Simulation summary

Task: estimate the HSE06+D3(BJ) result for an antimony-for-tellurium substitution (Sb_{Te}) (site 2 of 3) in ordered TiS0.5Te1.5 [Pm, No. 6] (1 in every 12 substituted) (remark: doubtful: it includes the strain energy of another functional's geometry).
Answer: substitutional energy 1.12 eV

Task: estimate the MS0 result for the (001) face of Y-Ru-Sn compound YRuSn2 [Cmcm, No. 63] (3.7 Å thick layer) (remark: doubtful: it includes the strain energy of another functional's geometry).
Answer: surface energy σ 1.41 J/m^2